Calculated properties

Compound, System, Method, Remark, ⁶⁹Ga isotropic HFC constant [MHz], Smallest-magnitude principal value of the ⁶⁹Ga hyperfine tensor [MHz], ⁶⁹Ga hyperfine tensor eigenvalue of second-largest magnitude [MHz], Principal ⁶⁹Ga hyperfine coupling constant of largest magnitude [MHz]
amorphous Ga2O3, "Ga atom (neighbours O at 1.81, 1.83, 1.90 and 1.90 Å; nearest metal Ga at 3.02 Å; 4.14 Å from the defect) at interstitial H (charge 0; as H on metal; nearest metals Ga at 1.8 Å, Ga at 1.9 Å, Ga at 2.4 Å, Ga at 2.9 Å and Ga at 3.0 Å)", HSE06 on r2SCAN geometries, a learned potential made the glass; the structure isn't a minimum in HSE06; this method's Ga and In couplings were 30 to 70% too small in two measured radicals; the isotropic part lacks core polarization; this form is never the stable one in HSE06, 24.5, 21.5, 21.8, 30.1
low-density a-InGaZnO4 (ρ = 5.24 g/cm³), "Ga atom (neighbours O at 1.81, 1.84 and 1.92 Å; nearest metal In at 2.99 Å; 1.82 Å from the defect) with the most spin in its sphere at an O vacancy (charge +1; the missing O was bonded to 2 Ga and 1 Zn; nearest metals Ga at 1.8 Å, Ga at 1.8 Å, Zn at 2.2 Å, Ga at 3.2 Å and In at 3.4 Å)", r²SCAN, not checked against measurements; a learned potential made the glass; this method's Ga and In couplings were 30 to 70% too small in two measured radicals; the isotropic part lacks core polarization; this form is never the stable one in HSE06, 1230, 1175, 1181, 1336
amorphous In-Ga-Zn oxide (In:Ga:Zn = 1:1:2), "Ga atom (neighbours O at 1.82, 1.83 and 1.84 Å; nearest metal Zn at 2.82 Å; 1.81 Å from the defect) with the most spin in its sphere at an O vacancy holding one H (charge 0; as H on metal; the missing O was bonded to 1 Ga and 3 Zn; nearest metals Zn at 1.8 Å, Ga at 1.8 Å, Zn at 2.9 Å, Zn at 3.4 Å and Zn at 3.4 Å)", HSE06 on r2SCAN geometries, not checked against measurements; a learned potential made the glass; this method's Ga and In couplings were 30 to 70% too small in two measured radicals; the isotropic part lacks core polarization; this form is never the stable one in HSE06, 981, 919, 922, 1103
a-InGaO (In:Ga = 1:2), "Ga atom (neighbours O at 1.82, 1.83 and 1.84 Å; nearest metal Ga at 2.99 Å; 1.98 Å from the defect) with the most spin in its sphere at an O vacancy (charge +1; the missing O was bonded to 3 Ga; nearest metals Ga at 2.0 Å, Ga at 2.1 Å, Ga at 2.4 Å, Ga at 2.8 Å and Ga at 3.3 Å)", LAK on r2SCAN geometries, not checked against measurements; a learned potential made the glass; the isotropic part lacks core polarization; this form is never the stable one in HSE06, 1553, 1490, 1493, 1675
amorphous Ga-Zn oxide (Ga:Zn = 5:1), "Ga atom (neighbours O at 1.88, 1.89, 1.92, 2.02 and 2.30 Å; H at 1.90 Å; nearest metal Zn at 2.84 Å; 1.9 Å from the defect) at an O vacancy holding one H (charge 0; as H on metal; the missing O was bonded to 3 Ga; nearest metals Ga at 1.8 Å, Ga at 2.0 Å, Ga at 2.1 Å, Ga at 3.2 Å and Ga at 3.4 Å)", r²SCAN, not checked against measurements; a learned potential made the glass; it may ionize in a larger cell; this method's Ga and In couplings were 30 to 70% too small in two measured radicals; the isotropic part lacks core polarization; this form is never the stable one in HSE06, 97.0, 92.0, 92.0, 106
a-GaZnO (Ga:Zn = 1:1), "Ga atom (neighbours O at 1.84, 1.85, 1.86 and 1.89 Å; nearest metal Zn at 3.18 Å; 4.83 Å from the defect) at an O vacancy (charge +1; the missing O was bonded to 1 Ga and 3 Zn; nearest metals Ga at 1.8 Å, Zn at 2.1 Å, Zn at 2.7 Å, Ga at 2.8 Å and Zn at 3.1 Å)", r²SCAN, not checked against measurements; a learned potential made the glass; this method's Ga and In couplings were 30 to 70% too small in two measured radicals; the isotropic part lacks core polarization; this form is never the stable one in HSE06, 89.5, 85.5, 86.0, 96.9
amorphous phase of In-Ga-Zn-O with 1:3:2 cation stoichiometry, "Ga atom (neighbours O at 1.78, 1.84, 1.84 and 1.95 Å; nearest metal Zn at 2.95 Å; 4.88 Å from the defect) at an O vacancy (charge +1; the missing O was bonded to 1 In and 2 Ga; nearest metals Ga at 1.8 Å, Ga at 1.9 Å, In at 2.7 Å, Zn at 3.4 Å and In at 3.5 Å)", LAK on r2SCAN geometries, not checked against measurements; a learned potential made the glass; the isotropic part lacks core polarization; this form is never the stable one in HSE06, 22.4, 19.0, 19.6, 28.4
a-InGaO (In:Ga = 1:5), "Ga atom (neighbours O at 1.81, 1.85, 1.87 and 1.89 Å; nearest metal Ga at 3.10 Å; 4.29 Å from the defect) at an O vacancy (charge +1; the missing O was bonded to 4 Ga; nearest metals Ga at 1.9 Å, Ga at 2.1 Å, Ga at 2.4 Å, Ga at 2.4 Å and Ga at 3.2 Å)", LAK on r2SCAN geometries, not checked against measurements; a learned potential made the glass; the isotropic part lacks core polarization; this form is never the stable one in HSE06, 92.0, 88.0, 89.0, 98.0